compound	theory	remark	calculated band-gap energy of the gate insulator [eV]
amorphous B0.9Hf0.1O0.94N0.4 on 4H-SiC	dielectric-dependent PBE0	a learned potential made the glass	7.262
amorphous Sc0.6Zr0.4O1.24N0.31 on GaN	dielectric-dependent PBE0	a learned potential made the glass	4.323
a-Ta0.9Hf0.1O2.45/Si3Ge	dielectric-dependent PBE0	a learned potential made the glass; this method failed its lab check	5.625
amorphous Si0.8Sr0.2O1.31N0.33 on GaN	dielectric-dependent PBE0	a learned potential made the glass	6.974
a-Al2Mg2O5/Ge	dielectric-dependent PBE0	a learned potential made the glass; this method failed its lab check	6.592
a-Er2Ti2O7/4H-SiC	dielectric-dependent PBE0	a learned potential made the glass; 4f levels left out	5.364
amorphous SiSnO4 on Ga2AsSb	dielectric-dependent PBE0	a learned potential made the glass; this method failed its lab check	5.559
a-Ge0.7Hf0.3O1.71N0.19/InP	dielectric-dependent PBE0	a learned potential made the glass; this method failed its lab check	5.430
a-Ti0.9B0.1O1.19N0.51/GaN	dielectric-dependent PBE0	a learned potential made the glass	3.294
amorphous La0.6Nb0.4O1.9 on GaN	dielectric-dependent PBE0	a learned potential made the glass	5.386
a-Ta0.9Hf0.1O2.45/Ge	dielectric-dependent PBE0	a learned potential made the glass; this method failed its lab check	5.625
a-Er2Si2O7/4H-SiC	dielectric-dependent PBE0	a learned potential made the glass; 4f levels left out	7.301
a-Ti0.7Zr0.3O2/4H-SiC	dielectric-dependent PBE0	a learned potential made the glass	4.611
a-Ti0.8Ho0.2O1.16N0.5/4H-SiC	dielectric-dependent PBE0	a learned potential made the glass; 4f levels left out	3.366
a-Er0.6La0.4O1.5/4H-SiC	dielectric-dependent PBE0	a learned potential made the glass; 4f levels left out	5.448
a-GaLaO3/4H-SiC	dielectric-dependent PBE0	a learned potential made the glass	5.276
amorphous Hf0.9P0.1O2.05 on GaN	dielectric-dependent PBE0	a learned potential made the glass	6.395
a-Be0.8Ta0.2O1.11N0.12/Ge	dielectric-dependent PBE0	a learned potential made the glass; this method failed its lab check	5.963
amorphous Sn0.6La0.4O1.8 on 4H-SiC	dielectric-dependent PBE0	a learned potential made the glass	4.028
a-Hf0.9Al0.1O1.67N0.19/GaN	dielectric-dependent PBE0	a learned potential made the glass	5.515
a-BeO0.61N0.26/ML WSe2	dielectric-dependent PBE0	a learned potential made the glass; this method failed its lab check	6.585
amorphous B0.7In0.3O1.5 on GaN	dielectric-dependent PBE0	a learned potential made the glass	6.347
a-Mg0.6Be0.4O/GaN	dielectric-dependent PBE0	a learned potential made the glass	6.615
a-Y0.9B0.1O1.5/GaN	dielectric-dependent PBE0	a learned potential made the glass	5.947